Simulation summary

TaWMoP3 (space group P3m1, #156) by MACE-MPA-0 (machine-learned potential) → formation enthalpy -0.6 eV per atom
WTiSe2Te2 (space group P3m1, #156) by vdW-DF2 (remark: doubtful: it includes the strain energy of another functional's geometry) → formation enthalpy -0.4 eV per atom
SnPt2S3Se3 (space group P3m1, #156) by DFT (LDA) (remark: doubtful: it includes the strain energy of another functional's geometry) → formation enthalpy -0.5 eV per atom
Mg3CuO4 (space group C2/m, #12) by MACE-MPA-0 (machine-learned potential) → formation enthalpy -2.2 eV per atom
ScCu2 (space group I4/mmm, #139) by revTPSS (remark: doubtful: it includes the strain energy of another functional's geometry) → formation enthalpy -0.2 eV per atom
VNbS4 (space group P2/m) by DFT-PBE (remark: doubtful: it includes the strain energy of another functional's geometry) → formation enthalpy -0.8 eV per atom
Cd3SnSe2Te2 (space group Pmmm, #47) by DFT-PBE (remark: doubtful: it includes the strain energy of another functional's geometry) → formation enthalpy -0.4 eV per atom
FeTaO4 (space group P21/c) by DFT-r2SCAN (remark: not the ground state) → formation enthalpy -2.5 eV per atom
Cd5S4Te (space group R3m, #160) by DFT-PBE → formation enthalpy -0.6 eV per atom
HfVS3Se, sheet by DFT (LDA) → formation enthalpy -1.2 eV per atom
GaBAsSb (space group R3m, #160) by revTPSS (remark: doubtful: it includes the strain energy of another functional's geometry) → formation enthalpy 0.2 eV per atom
NaTl-type LiCd by DFT-r2SCAN → formation enthalpy -0.3 eV per atom
La2PtSiO6 (space group P4/mmm, #123) by DFT-PBE → formation enthalpy -2.2 eV per atom
SrCaHf2O6 (space group Pmm2) by revTPSS (remark: doubtful: it includes the strain energy of another functional's geometry) → formation enthalpy -3.3 eV per atom
TiCoSi (space group Pnma, #62) by DFT-PBEsol → formation enthalpy -0.9 eV per atom
FeIr3Ni3Ge (space group P4mm) by MACE-MPA-0 (machine-learned potential) (remark: not the ground state) → formation enthalpy -0.1 eV per atom
CuIr (space group P4/mmm, #123) by DFT-PBEsol → formation enthalpy 0.3 eV per atom
Pt2Ga3 (space group P-3m1, #164) by DFT-PBE → formation enthalpy -0.6 eV per atom
PVC2 (space group P63mc) by DFT-PBE (remark: doubtful: it includes the strain energy of another functional's geometry) → formation enthalpy 0.3 eV per atom
FeCoNi2B2 (space group Fmm2, #42) by rVV10 → formation enthalpy -0.2 eV per atom
GaAl2As2P (space group P3m1, #156) by PET-OMAD-S (machine-learned potential) → formation enthalpy -0.4 eV per atom
NaLaZr2O6 (space group P4/mmm, #123) by SevenNet-l3i5 (machine-learned potential) → formation enthalpy -3.1 eV per atom
Ag2InScF6 (space group Fm-3m) by DFT-r2SCAN (remark: doubtful: it includes the strain energy of another functional's geometry) → formation enthalpy -2.4 eV per atom
Ni4GeSi3 (space group R3, #146) by DFT (LDA) → formation enthalpy -0.3 eV per atom